Simulation summary

Calculations on CdNaRbSeTe in No. 40 with HSE06 (remark: doubtful: it includes the strain energy of another functional's geometry) yield an energy of mixing ΔE_mix (reference states: RbNaCdTe2 and RbNaCdSe2, both in space group P2/m) of 1.821 meV/atom.